First-principles data

HfNb4C3NH (Cm) by r2SCAN => net magnetic moment μ 0.0 μB/atom
Al17Co7Ti6 (Fm-3m) by r2SCAN => net magnetic moment μ 0.0 μB/atom
Ga2MgGeO6 (R3) by PBE0 => net magnetic moment μ 0.0 μB/atom
AlBeAsTe (Pca2_1) by HSE06 => net magnetic moment μ 0.0 μB/atom
CdBa2TeO6 (I4/m) by r²SCAN+rVV10 => net magnetic moment μ 0.0 μB/atom
La5Cu3GaSi4BrF (R-3m) by r²SCAN+rVV10 => net magnetic moment μ 0.0 μB/atom
MgInF3 (Pm-3m) by r²SCAN+rVV10 => net magnetic moment μ 0.0 μB/atom
NbTiBa2O6 (Fm-3m) by r2SCAN => net magnetic moment μ 0.0 μB/atom
GeNb2Se4 (P2_1/c) by r²SCAN+rVV10 => net magnetic moment μ 0.0 μB/atom
Na2CsSb (Pmmn) by HSE06+D3 => net magnetic moment μ 0.0 μB/atom
Zr2Sb (P6_3/mmc) by r2SCAN => net magnetic moment μ 0.0 μB/atom
Sn3Sc2La3 (P6_3/mcm) by r²SCAN+rVV10 => net magnetic moment μ 0.3 μB/atom
LuCoP (Pnma) by r2SCAN => net magnetic moment μ 0.3 μB/atom
Bi4CuNiMg2Sm2 (R3m) by HSE06+D3 (remark: 4f moments left out) => net magnetic moment μ 0.0 μB/atom
WMgK4N4 (I222) by r2SCAN => net magnetic moment μ 0.0 μB/atom
TlPt4Pr (I4/mmm) by r2SCAN (remark: 4f moments left out) => net magnetic moment μ 0.0 μB/atom
BaMnO2 (P3121) by r²SCAN+U => net magnetic moment μ 0.0 μB/atom
Al7Pd16La6 (Fm-3m) by r2SCAN (remark: the magnetic order is undecided) => net magnetic moment μ 0.0 μB/atom
Sn3S2O24Se4 (P2_1/c) by r²SCAN+rVV10 => net magnetic moment μ 0.0 μB/atom
GaIrMg2 (F-43m) by r²SCAN+rVV10 => net magnetic moment μ 0.0 μB/atom
ErLa3O6 (R-3) by r2SCAN (remark: 4f moments left out) => net magnetic moment μ 0.0 μB/atom
GaTi3CsSb4 (P6/mmm) by r²SCAN+rVV10 (remark: the magnetic order is undecided) => net magnetic moment μ 0.2 μB/atom
GaCu3Ca4 (Amm2) by r2SCAN => net magnetic moment μ 0.0 μB/atom
AgTlI2 (I4/mcm) by r²SCAN+rVV10 => net magnetic moment μ 0.0 μB/atom
Cr3GaO6 (Pna2_1) by HSE06 => net magnetic moment μ 0.0 μB/atom
RuRa4O6 (I4/mmm) by r2SCAN (remark: the magnetic order is undecided) => net magnetic moment μ 0.2 μB/atom
OsSrLi2Si (P4/nmm) by r2SCAN => net magnetic moment μ 0.0 μB/atom
TiZrHSe (P4/nmm) by r²SCAN+rVV10 => net magnetic moment μ 0.0 μB/atom
BaZn3N3H6ClF4 (P1) by r2SCAN => net magnetic moment μ 0.0 μB/atom
GaSiTe (R-3m) by r²SCAN+D4 => net magnetic moment μ 0.0 μB/atom
Mg3In2Cl8 (P63/mmc) by r²SCAN+rVV10 => net magnetic moment μ 0.0 μB/atom
SnCo2Pa (Fm-3m) by r2SCAN => net magnetic moment μ 0.7 μB/atom